DFT results

With r2SCAN, harmonic, we obtain for Zr₂As₃Se (P4mm, No. 99) a lowest optical phonon frequency ω_opt(Γ) in r2SCAN (< 0 if imaginary) of 104 1/cm, a largest vibrational wavenumber at the Brillouin-zone centre (r2SCAN, LO shift omitted) of 235 1/cm, a min. cell-doubling phonon freq. (r2SCAN, imaginary as negative) of 55 1/cm, a largest imaginary phonon frequency (r2SCAN, given as negative, 0 if none) of 0 1/cm, an ω_max (r2SCAN) of 235 1/cm and an average phonon frequency ⟨ω⟩ calculated with r2SCAN of 163 1/cm.

With r2SCAN, harmonic, we obtain for Mg4TiN4 (P-1) a lowest optical phonon frequency ω_opt(Γ) in r2SCAN (< 0 if imaginary) of 167 1/cm, a largest vibrational wavenumber at the Brillouin-zone centre (r2SCAN, LO shift omitted) of 788 1/cm, a min. cell-doubling phonon freq. (r2SCAN, imaginary as negative) of 74 1/cm, a largest imaginary phonon frequency (r2SCAN, given as negative, 0 if none) of 0 1/cm, an ω_max (r2SCAN) of 823 1/cm and an average phonon frequency ⟨ω⟩ calculated with r2SCAN of 401 1/cm.

With r2SCAN, harmonic, we obtain for intermetallic La₃Cu₃Zn (Cmcm, No. 63) a lowest optical phonon frequency ω_opt(Γ) in r2SCAN (< 0 if imaginary) of 26 1/cm, a largest vibrational wavenumber at the Brillouin-zone centre (r2SCAN, LO shift omitted) of 185 1/cm, a min. cell-doubling phonon freq. (r2SCAN, imaginary as negative) of -29 1/cm, a largest imaginary phonon frequency (r2SCAN, given as negative, 0 if none) of -29 1/cm and an ω_max (r2SCAN) of 185 1/cm.

Calculations on the tantalum vanadium carbide TaV₂C₂ (R3̄m, No. 166) with r2SCAN, harmonic yield a lowest optical phonon frequency ω_opt(Γ) in r2SCAN (< 0 if imaginary) of 160 1/cm, a largest vibrational wavenumber at the Brillouin-zone centre (r2SCAN, LO shift omitted) of 641 1/cm, a min. cell-doubling phonon freq. (r2SCAN, imaginary as negative) of 53 1/cm, a largest imaginary phonon frequency (r2SCAN, given as negative, 0 if none) of 0 1/cm, an ω_max (r2SCAN) of 715 1/cm and an average phonon frequency ⟨ω⟩ calculated with r2SCAN of 390 1/cm.

With r2SCAN, harmonic, we obtain for Ag2HgSe2 (P21/c) a lowest optical phonon frequency ω_opt(Γ) in r2SCAN (< 0 if imaginary) of 21 1/cm, a largest vibrational wavenumber at the Brillouin-zone centre (r2SCAN, LO shift omitted) of 223 1/cm, a min. cell-doubling phonon freq. (r2SCAN, imaginary as negative) of 14 1/cm, a largest imaginary phonon frequency (r2SCAN, given as negative, 0 if none) of 0 1/cm, an ω_max (r2SCAN) of 229 1/cm and an average phonon frequency ⟨ω⟩ calculated with r2SCAN of 95 1/cm.

Calculations on rutile TiO₂ (P4₂/mnm, No. 136) with r2SCAN, harmonic yield a lowest optical phonon frequency ω_opt(Γ) in r2SCAN (< 0 if imaginary) of 75 1/cm, a largest vibrational wavenumber at the Brillouin-zone centre (r2SCAN, LO shift omitted) of 811 1/cm, a min. cell-doubling phonon freq. (r2SCAN, imaginary as negative) of 48 1/cm, a largest imaginary phonon frequency (r2SCAN, given as negative, 0 if none) of -22 1/cm and an ω_max (r2SCAN) of 820 1/cm. In experiments on it, the highest zone-centre phonon is 826 cm⁻¹ (rutile, Raman-active B2g mode).

With r2SCAN+rVV10, harmonic, we obtain for the lead tin selenide Pb₃₁SnSe₃₂ (Pm3̄m, No. 221) (element: Sn) a lowest optical phonon frequency ω_opt(Γ) in r2SCAN (< 0 if imaginary) of 21 1/cm, a largest vibrational wavenumber at the Brillouin-zone centre (r2SCAN, LO shift omitted) of 147 1/cm, a min. cell-doubling phonon freq. (r2SCAN, imaginary as negative) of 37 1/cm, a largest imaginary phonon frequency (r2SCAN, given as negative, 0 if none) of 0 1/cm, an ω_max (r2SCAN) of 155 1/cm and an average phonon frequency ⟨ω⟩ calculated with r2SCAN of 82 1/cm.

Calculations on the lutetium bismuth oxide LuBiO₂ (R3̄m, No. 166) with r2SCAN, harmonic yield a lowest optical phonon frequency ω_opt(Γ) in r2SCAN (< 0 if imaginary) of 53 1/cm, a largest vibrational wavenumber at the Brillouin-zone centre (r2SCAN, LO shift omitted) of 566 1/cm, a min. cell-doubling phonon freq. (r2SCAN, imaginary as negative) of 32 1/cm, a largest imaginary phonon frequency (r2SCAN, given as negative, 0 if none) of 0 1/cm, an ω_max (r2SCAN) of 567 1/cm and an average phonon frequency ⟨ω⟩ calculated with r2SCAN of 238 1/cm.

With r2SCAN, harmonic, we obtain for intermetallic LaAl₅ (P6/mmm, No. 191) a lowest optical phonon frequency ω_opt(Γ) in r2SCAN (< 0 if imaginary) of 95 1/cm, a largest vibrational wavenumber at the Brillouin-zone centre (r2SCAN, LO shift omitted) of 374 1/cm, a min. cell-doubling phonon freq. (r2SCAN, imaginary as negative) of -19 1/cm, a largest imaginary phonon frequency (r2SCAN, given as negative, 0 if none) of -19 1/cm and an ω_max (r2SCAN) of 409 1/cm.

Calculations on the thallium palladium selenide TlPd₂Se₃ (P3̄m1, No. 164) (element: Tl) with r2SCAN+rVV10, harmonic yield a lowest optical phonon frequency ω_opt(Γ) in r2SCAN (< 0 if imaginary) of 51 1/cm, a largest vibrational wavenumber at the Brillouin-zone centre (r2SCAN, LO shift omitted) of 235 1/cm, a min. cell-doubling phonon freq. (r2SCAN, imaginary as negative) of 30 1/cm, a largest imaginary phonon frequency (r2SCAN, given as negative, 0 if none) of 0 1/cm, an ω_max (r2SCAN) of 239 1/cm and an average phonon frequency ⟨ω⟩ calculated with r2SCAN of 138 1/cm.

Calculations on the scandium titanium oxide Sc₂Ti₂O₇ (Fd3̄m, No. 227) with r2SCAN, harmonic yield a lowest optical phonon frequency ω_opt(Γ) in r2SCAN (< 0 if imaginary) of -122 1/cm, a largest vibrational wavenumber at the Brillouin-zone centre (r2SCAN, LO shift omitted) of 836 1/cm, a min. cell-doubling phonon freq. (r2SCAN, imaginary as negative) of -115 1/cm, a largest imaginary phonon frequency (r2SCAN, given as negative, 0 if none) of -122 1/cm and an ω_max (r2SCAN) of 866 1/cm.

With r2SCAN, harmonic, we obtain for the barium zirconium titanium oxide Ba₈Zr₇TiO₂₄ (Pm3̄m, No. 221) (element: Ti) a lowest optical phonon frequency ω_opt(Γ) in r2SCAN (< 0 if imaginary) of -92 1/cm, a largest vibrational wavenumber at the Brillouin-zone centre (r2SCAN, LO shift omitted) of 813 1/cm, a min. cell-doubling phonon freq. (r2SCAN, imaginary as negative) of -86 1/cm, a largest imaginary phonon frequency (r2SCAN, given as negative, 0 if none) of -92 1/cm and an ω_max (r2SCAN) of 813 1/cm.